tetragonal AlCH (P4/nmm) | r2SCAN+rVV10 | volume: 10.9 Å³/atom
trigonal Ca<sub>4</sub>Sc<sub>3</sub>N<sub>5</sub> (P-3m1) | r²SCAN | volume: 16.6 Å³/atom
Pb2LuTaO6 (R3) | r²SCAN | volume: 14.3 Å³/atom
cubic Cs<sub>2</sub>AlRe(CN)<sub>6</sub> (Fm-3m) | r2SCAN+rVV10 | volume: 17.1 Å³/atom
tetragonal AgZnAuSiTe<sub>4</sub> (I-4) | HSE | volume: 29.7 Å³/atom
orthorhombic HfTi<sub>3</sub>TaN<sub>5</sub> (Imm2) | r²SCAN | volume: 10.2 Å³/atom
Cu2Ag6Zn3Si2 (Cmmm) | r²SCAN | volume: 15.2 Å³/atom
monoclinic Ga<sub>16</sub>W<sub>2</sub>O<sub>24</sub>Se<sub>3</sub>S (Cm) | HSE06+D3 | volume: 11.6 Å³/atom